Simulation summary

* MgCs2I4 (P2_1/m): RS-DDH computed band gap 5.75 eV
* MgCoMn2 (F-43m): PBEsol+DMFT (remark: not the ground state) computed band gap 0.00 eV
* SiC2N4 (Pn-3m), ε_biax = +3.6% in the (111) plane, all other strains zero: GW (G₀W₀@HSE06) (remark: doubtful: the step to a band edge, which was taken from another method's bands, may not hold here) computed band gap 6.84 eV
* Ru3PtGa4 (R-3m): DFT-r2SCAN volume 13.7 Å³ per atom